DFT results

DFT (LDA) run on Mg6BiSbN (space group F-43m) finished: density of electronic states g(E) within roughly 0.2 eV on either side of the Fermi level = 0.400 states/eV per atom